{"formula": "gaseous 4-MeC6H4NH2", "case": "name: 4-methylaniline", "xc": "G0W0@ωB97X-D3(BJ)//ωB97X-D3(BJ)", "negative of the energy of occupied level 1 relative to vacuum, counted from the highest, degenerate levels grouped [eV]": 7.7, "negative of the energy of occupied level 2 relative to vacuum, counted from the highest, degenerate levels grouped [eV]": 9.0, "negative of the energy of occupied level 3 relative to vacuum, counted from the highest, degenerate levels grouped [eV]": 10.8, "negative of the energy of occupied level 4 relative to vacuum, counted from the highest, degenerate levels grouped [eV]": 11.9, "negative of the energy of occupied level 5 relative to vacuum, counted from the highest, degenerate levels grouped [eV]": 12.2, "negative of the energy of occupied level 6 relative to vacuum, counted from the highest, degenerate levels grouped [eV]": 13.0}
{"formula": "gaseous FeCpCl(CO)", "case": "name: carbonylchloro(cyclopentadienyl)iron", "xc": "G0W0@ωB97X-D3(BJ)//ωB97X-D3(BJ)", "remark": "not checked against measurements; a ground state's spin is unsure", "negative of the energy of occupied level 1 relative to vacuum, counted from the highest, degenerate levels grouped [eV]": 8.2, "negative of the energy of occupied level 2 relative to vacuum, counted from the highest, degenerate levels grouped [eV]": 8.3, "negative of the energy of occupied level 3 relative to vacuum, counted from the highest, degenerate levels grouped [eV]": 8.7, "negative of the energy of occupied level 4 relative to vacuum, counted from the highest, degenerate levels grouped [eV]": 9.2, "negative of the energy of occupied level 5 relative to vacuum, counted from the highest, degenerate levels grouped [eV]": 9.9, "negative of the energy of occupied level 6 relative to vacuum, counted from the highest, degenerate levels grouped [eV]": 9.9}